{"formula": "ScInO₃", "sg": "R3c", "case": "neutral interstitial Cu atom (Cuᵢ), 40-atom supercell, referenced to the pure elements", "xc": "AM05", "remark": "doubtful: it includes the strain energy of another functional's geometry", "E_form [eV]": 3.91}
{"formula": "ordered Sn₀.₂₅Ge₀.₇₅", "sg": "C2/m", "xc": "DFT-PBEsol", "formation energy per atom [eV atom⁻¹]": 0.06}